Cs3SO4H (P-43m), -1% uniaxial strain along [111] by HSE06 => average volume per atom 24.0 Å^3/atom
BaPbHf2O6 (Fm-3m) by MS1 (remark: doubtful) => m$_h$* (harmonic average over directions) 1.540 mₑ
Cu$_4$NbPt (F-43m), (001) in-plane biaxial strain of +3.6% by PBEsol => average volume per atom 13.3 Å^3/atom
Pt7Ni5 (Pmm2), -1% biaxial strain in the (010) plane by HSE06 => net magnetic moment μ 0.61 μB/atom
Al$_3$CoCu$_3$Pt (P4mm) by PBEsol => E$_f$ -0.34 eV/atom
CrHf$_2$MnZr$_2$ (Cmcm) by PBEsol => density of states within about 0.4 eV of the Fermi energy 1.138 states/eV per atom
BFS (Amm2) by HSE06+BSE => lowest direct exciton binding energy 1.648 eV, spectral position of the lowest-energy bright exciton 2.410 eV
FeIr$_6$W (P4/mmm) by r2SCAN => density of states within about 0.4 eV of the Fermi energy 0.602 states/eV per atom, G$_{VRH}$ 206.5 GPa, Hill Young's modulus E$_H$ 515.4 GPa, maximum atom-resolved spin moment 3.421 μ_B, polycrystalline Poisson's ratio ν (Hill average) 0.248, isotropic aggregate V$_P$ 5.494 km s⁻¹